DFT results

Zr₃TiV₄Ge₄ (I4mm) | SOGGA | average DOS within approximately ±0.4 eV of the Fermi level 0.521 states/eV per atom
La₃SnO (Pm3̄m) | BLYP | average DOS within approximately ±0.4 eV of the Fermi level 1.051 states/eV per atom
Re2CoSn3 (Cmmm) | r2SCAN meta-GGA | average DOS within approximately ±0.4 eV of the Fermi level 0.848 states/eV per atom
Hf3TiGe2 (Fmm2) | DFT (PBEsol) | average DOS within approximately ±0.4 eV of the Fermi level 0.514 states/eV per atom | Hill-averaged shear modulus GH 97.44 GPa | E_Hill 237.4 GPa | frequency of the highest optical mode at Γ in the computed cell 278.7 cm^-1 | mixing energy relative to Hf₂Ge and Ti₂Ge in the I4/mcm structure 22.32 meV per atom | Poisson's ratio (Voigt–Reuss–Hill average) 0.218
TiMo₅ (P1̄) | AM05 | average DOS within approximately ±0.4 eV of the Fermi level 0.601 states/eV per atom
Ti6Al3CN2 (Cm) | r2SCAN+D3(BJ) | average DOS within approximately ±0.4 eV of the Fermi level 0.437 states/eV per atom | mixing energy relative to Ti₂AlN and Ti₂AlC in the R3m structure -9.565 meV per atom
RuPt (P4/mmm) | DFT (PBEsol) | average DOS within approximately ±0.4 eV of the Fermi level 1.313 states/eV per atom | Hill-averaged shear modulus GH 168.8 GPa | E_Hill 430.6 GPa | frequency of the highest optical mode at Γ in the computed cell 210.9 cm^-1 | alloy formation energy referenced to the Fm3̄m phases of platinum and ruthenium 14.96 meV per atom | Poisson's ratio (Voigt–Reuss–Hill average) 0.276
BaSrRh₄Ge₂As₂ (Amm2) | DFT (PBEsol) | average DOS within approximately ±0.4 eV of the Fermi level 0.474 states/eV per atom | Hill-averaged shear modulus GH 40.13 GPa | E_Hill 101.8 GPa | frequency of the highest optical mode at Γ in the computed cell 262.2 cm^-1 | mixing energy relative to BaRh₂GeAs and SrRh₂GeAs in the I4mm structure 12.27 meV per atom | Poisson's ratio (Voigt–Reuss–Hill average) 0.269
SrCe₃Hg₄ (Im3̄m) | HSE06 hybrid DFT | average DOS within approximately ±0.4 eV of the Fermi level 0.741 states/eV per atom | DOS spin polarization near EF 17.10 % | maximum atom-resolved spin moment 1.067 Bohr magnetons
Mg₂NbO₃ (C2/m), on the lattice of Mg2VO3 | DFT (PBEsol) | average DOS within approximately ±0.4 eV of the Fermi level 0.161 states/eV per atom | frequency of the highest optical mode at Γ in the computed cell 693.0 cm^-1
ScAu₄Zn (P1̄) | r2SCAN meta-GGA | average DOS within approximately ±0.4 eV of the Fermi level 0.357 states/eV per atom | frequency of the highest optical mode at Γ in the computed cell 242.1 cm^-1
Pt₄S₃Se₅ (P3m1), +1% biaxial strain in the (0001) plane | r2SCAN+D3(BJ) | average DOS within approximately ±0.4 eV of the Fermi level 0.181 states/eV per atom | strain energy 2.331 meV per atom | average in-plane stress (tensile positive) 1.838 GPa
ZrMo2N3 (P4/mmm) | r2SCAN+rVV10 | average DOS within approximately ±0.4 eV of the Fermi level 0.628 states/eV per atom
Cr₈Al₃B (P422), on the lattice of W8Al3B | BLYP | average DOS within approximately ±0.4 eV of the Fermi level 0.908 states/eV per atom
Hf₆Nb₂CrIn₃ (Cmmm) | r2SCAN meta-GGA | average DOS within approximately ±0.4 eV of the Fermi level 0.796 states/eV per atom | frequency of the highest optical mode at Γ in the computed cell 207.6 cm^-1 | mixing energy relative to Hf₂CrIn and Hf₂NbIn in the P4/mmm structure 15.21 meV per atom
Ag₂HgSnSe₂Te₂ (Fmm2) | r2SCAN meta-GGA | average DOS within approximately ±0.4 eV of the Fermi level 0.119 states/eV per atom
Hf₆SeS₅ (P6̄2m) | DFT (PBEsol) | average DOS within approximately ±0.4 eV of the Fermi level 0.304 states/eV per atom | Hill-averaged shear modulus GH 99.42 GPa | E_Hill 246.6 GPa | frequency of the highest optical mode at Γ in the computed cell 338.3 cm^-1 | mixing energy relative to HfSe and HfS in the P63/mmc structure 10.04 meV per atom | Poisson's ratio (Voigt–Reuss–Hill average) 0.240
Ba₆SrCa₂Zn₃ (Cmm2), +3% biaxial strain in the (001) plane | r2SCAN meta-GGA | average DOS within approximately ±0.4 eV of the Fermi level 1.156 states/eV per atom | average in-plane stress (tensile positive) 0.831 GPa
PtAu (P4/mmm), 3 + 3 superlattice | DFT (PBEsol) | average DOS within approximately ±0.4 eV of the Fermi level 0.877 states/eV per atom | direction-averaged Drude plasma frequency 5.771 eV | ħω_p,ab 6.182 eV | Drude plasma energy ħω_p along the c axis 4.847 eV | ρ × λ (directional average) 7.762 10⁻¹⁶ Ω m² | basal-plane ρλ 6.736 10⁻¹⁶ Ω m²
PtNiCuRu (Pmmm) | DFT-LDA | average DOS within approximately ±0.4 eV of the Fermi level 1.451 states/eV per atom
SrCu₂Al (C2/m) | DFT (PBEsol) (remark: doubtful: the k-mesh, or the interpolation on it, may be too coarse) | average DOS within approximately ±0.4 eV of the Fermi level 0.529 states/eV per atom
CaMg₃Ge₈ (R3̄m) | vdW-DF2 | average DOS within approximately ±0.4 eV of the Fermi level 0.261 states/eV per atom
Ti2PtRuSi2 (Pmn21) | TASK | average DOS within approximately ±0.4 eV of the Fermi level 0.601 states/eV per atom
MgLu₃O (Pm3̄m) | DFT (PBEsol) | average DOS within approximately ±0.4 eV of the Fermi level 0.657 states/eV per atom | Hill-averaged shear modulus GH 55.67 GPa | E_Hill 135.9 GPa | frequency of the highest optical mode at Γ in the computed cell 376.1 cm^-1 | Poisson's ratio (Voigt–Reuss–Hill average) 0.221 | longitudinal sound velocity vl (polycrystalline) 4.077 km/s